Within PBEsol, the (10-10) surface of MgIn2As2 (P63/mmc) (10.5 Å film) (remark: doubtful) is found to have an average DOS within approximately ±0.2 eV of the Fermi level of 0.613 states/eV per atom.